First-principles data

compound; space group; system; method; remark; result
tetragonal ordered Sc0.5Al0.5N; I41/amd, tetragonal; -0.75% biaxial strain in the (001) plane; PBE0; -; calculated lowest direct band-gap energy E_dir 2.914 eV
NiAs-type MgSe; P63/mmc; -; PET-MAD-S 1.6 (machine-learned potential); -; mean atomic volume 20.5 Å³ per atom
tetragonal HgLiFrS2; I-4m2, tetragonal; -; r2SCAN; -; electron band mass 0.21 m_0
tetragonal Cu3CaB; P4mm, tetragonal; on the lattice of CaPd3B; HSE06; -; softest optical mode frequency at q = 0 (negative if unstable) 98.13 cm⁻¹
tetragonal HgKF; P4/nmm, tetragonal; -; r2SCAN; -; formation energy from the elements -1.88 eV atom⁻¹
cubic Rh4ScMg; F-43m, cubic; -; PBEsol; without LO-TO splitting; maximum zone-center phonon frequency (no LO-TO splitting) 333 cm⁻¹
Sr2AgAs; Fm-3m; on the lattice of Ba2AgAs; HSE06; -; calculated E_g 0.21 eV
rhombohedral Sn4HgS5; R-3m, rhombohedral; on the lattice of PbSn4S5; r2SCAN; -; "mean nearest-neighbour distance 2.910 Å; avg. NN distance at the Hg site (6 neighbors) 2.871 Å"